| crystal | space group | system | theory | remark | result |
|---|---|---|---|---|---|
| half-Heusler NiFeSb | - | - | DFT (r2SCAN) | - | shear modulus G 49 GPa; Young's modulus 129 GPa |
| (001) PbAl₃CdAs₅ surface | No. 1 | - | DFT (r2SCAN) | - | γ_surf 0.79 J m-2 |
| Sc3ZrAs4 | Pm-3m | (100) surface | DFT (r2SCAN) | - | γ_surf 0.74 J m-2 |
| (101) YLa₄ON₄ surface | No. 12 | - | r2SCAN+rVV10 | - | γ_surf 1.00 J m-2 |
| InBeMgLiTe₄ | No. 82 | - | derived from HSE06, and from the study of doping limits (r2SCAN+rVV10, against HSE06's band edges) | - | energy span from the hole-doping limit to the electron-doping limit 0.85 eV |
| NbO₅As | No. 62 | - | DFT (r2SCAN) | - | energy relative to the most stable decomposition products -44 meV atom⁻¹ |
| Ir3Zn2Al2 | I4/mmm | - | DFT (r2SCAN) | - | ΔH_f -0.72 eV per atom |
| Pt₂Ni | No. 164 | - | DFT (PBEsol) | - | bulk elastic modulus 261 GPa |
| Ni₇Ge | No. 225 | - | DFT (r2SCAN) | - | ΔH_f -0.10 eV per atom |
| GaPt₈ | No. 139 | - | DFT (r2SCAN) | - | theoretical density 19.90 g/cm³; E_coh 5.57 eV per atom; electronic DOS g(E_F) 1.002 per eV per atom |
| SnBaF₆ | No. 148 | ion: F, by: vacancy, directions: 3 | r2SCAN (on a learned potential's structures, which DFT didn't relax again where its forces were small, with any size correction from that potential's own relaxations) | - | fluorine vacancy migration energy for three-dimensional diffusion 0.35 eV |
| BiCl₃ | No. 194 | - | hybrid DFT (HSE06) | - | calculated E_g^dir 4.54 eV; calculated band gap with SOC 3.09 eV |
| (32-1) In₂Au₁₅Cu₂Nb surface | No. 12 | - | DFT (r2SCAN) | - | WF 4.94 eV |
| (010) CaBaH₄ surface | No. 14 | - | DFT (r2SCAN) | - | ionization potential 4.54 eV |
| Zr₂ScZnN₂ | No. 194 | neutral nitrogen vacancy | DFT (r2SCAN) | - | change in net magnetic moment per vacancy 0.75 Bohr magnetons |
| AlInP₂ | No. 8 | - | derived from a search for surface states (r2SCAN) | may differ on a face or cut of like energy | semilocal E_g(surface)/E_g(bulk) 93 % |